Simulation summary

Ba5Cr5O14 [P-3m1], F substituting for O (2-fold site), 1 in 14 by PBEsol (remark: not the ground state) → substitution energy -0.4 eV
AgCu₃S₈Si₂Zn₂ [C2] by AM05 → theoretical band gap 1.8 eV
Ga₂OSi [Fdd2] by r²SCAN → volume 17 Å³/atom
AuMg₂Pd₉ [P4/mmm], neutral Au antisite on the Mg site (AuMg), 24 atoms per supercell by HSE06 → density of states within about 0.4 eV of the Fermi level 0.655 states/eV per atom
SrZn₂ [P6/mmm], Ag incorporated on the Zn sublattice (AgZn), 1 in every 24 substituted by r2SCAN+rVV10 → substitution energy 0.0 eV
IrNbTa₂W [Fmm2] by MACE-MPA-0 (machine-learned potential) → volume 17 Å³/atom
Ru2CoNi [R-3m], (11-20) surface, 5.2 Å film by PBEsol → magnetic moment 0.5 μB/atom
In₃RhSc₃Sn₂ [P-62m], (10-10) slab, t_film = 6.3 Å by r2SCAN+SOC → density of states within about 0.2 eV of the Fermi level 0.707 states/eV per atom
CdCs₄F₈Fe [Cmmm] by SCAN → magnetic moment 0.3 μB/atom
AlB2-type tantalum diboride, (10-11) slab, t_film = 8.3 Å by HSE06 → density of states within about 0.2 eV of the Fermi level 0.165 states/eV per atom
CaNb2Ir2 [I4/mmm], Sc substituting for Nb, 1 in 10 by MACE-MPA-0 (machine-learned potential) → substitution energy -0.8 eV
SnPt2O6 [C2/m], sheet, 1 layer by PBEsol → ionization potential 6.8 eV